First-principles data

wurtzite InN (space group P63mc), -1.2% biaxial strain in the (0001) plane | PET-OMat-S (machine-learned potential) | lowest zone-centre optic mode frequency (negative when imaginary) 83.34 cm⁻¹